We ran DFT (r2SCAN) on the Ta14AuS2(10-11) surface in R-3 (top layer Ta, then Au and, on the other side, top layer Ta, then Ta and S) and found that its mean E_surf is 2.43 J/m2 and its average isotropic surface stress (positive = tensile) is 2.5 N/m.